First-principles data

1. P substituting for Cu at the metastable form of the coincidence interface of Al-terminated θ-CuAl2(001) with Ta-terminated WC-type TaN(0001), 1.08 nm² of interface per solute atom, surface cell ratio 3:15, relative rotation 15°, residual TaN strain 0.1% / -3.7%: r²SCAN (remark: not checked against measurements; an idealized interface, with no sites tried inside the TaN; the clean interface may be only metastable; the fracture surfaces are metastable; a lower, rearranged form isn't counted; the host has moments that may be an artifact; the conductor would break within itself first) free-surface segregation energy from a substitutional site in bulk CuAl2 (negative if bound), solute on the CuAl2 fracture surface -2.14 eV